Sc<sub>2</sub>GaAlTe<sub>6</sub> (Pmn2<sub>1</sub>), zinc-on-gallium substitution (ZnGa) by the study of a defect (r2SCAN, against HSE06's band edges) => E<sub>f</sub>(defect) at E<sub>F</sub> = (E<sub>V</sub> + E<sub>C</sub>)/2 for the most favorable chemical potentials -0.04 eV